DFT results

Ga3Ba8 in #2; GGA-PBEsol; net spin moment 0.00 μ_B/atom